Computed values

Compound & Space group & Functional & Computed energy band gap [eV] \\
\hline
Zn(CN)(NH$_2$) & Pmc2$_1$ & HSE06 hybrid DFT & 4.70 \\
RbCu2Br3 & Cmcm & r²SCAN+rVV10 & 2.13 \\
CdClF & Pnma & r²SCAN+D4 & 3.61 \\
SrMgZn$_4$P$_4$ & P$\bar{3}$m1 & HSE06 hybrid DFT & 1.17 \\